r²SCAN+rVV10 predicts that GaUBr6 in C2/m has a calculated E_g (direct) of 0.99 eV and a calculated E_g^SOC of 0.93 eV.

HSE06 gives hexagonal KLiSO4 a calculated E_g (direct) of 7.36 eV and a calculated E_g^SOC of 7.28 eV.

HSE06 gives AgV2F11 in I4/mcm a calculated E_g (direct) of 2.86 eV, a calculated E_g^SOC of 2.66 eV and a calculated direct band gap with SOC of 2.70 eV.

HSE06 gives SrLaSi4N7 in P63mc a calculated E_g (direct) of 3.81 eV and a calculated E_g^SOC of 3.66 eV.